With r2SCAN-L, we obtain for Ir2 Nb3 Zr3 (Pmm2, no. 25) a formation energy of -0.43 eV/atom. With r2SCAN+SOC, we obtain for Nb5 Sn1 (Cmmm, no. 65) a formation energy of -0.13 eV/atom. With SevenNet-l3i5 (machine-learned potential), we obtain for PbTiO3 (R-3c) a formation energy of -2.29 eV/atom. Measurements on PbTiO3 (tetragonal, P4mm) find a formation enthalpy of -1145.2 kJ/mol (298 K). With PET-OMat-S (machine-learned potential), we obtain for As2 Ga1 In3 Sb2 (Pmm2, no. 25) a formation energy of -0.16 eV/atom. With PBEsol, we obtain for Au5 Ru1 (C2/m, no. 12) a formation energy of 0.20 eV/atom. With LDA, we obtain for CuNCO (P21/m) (remark: doubtful: it includes the strain energy of another functional's geometry) a formation energy of -0.38 eV/atom. Calculations on RuCo3Ni3 (R3m) with PBEsol yield a formation energy of 0.10 eV/atom. Calculations on Nb2CO2 (R-3m) with MACE-MPA-0 (machine-learned potential) (remark: doubtful: it includes the strain energy of another functional's geometry) yield a formation energy of -1.74 eV/atom.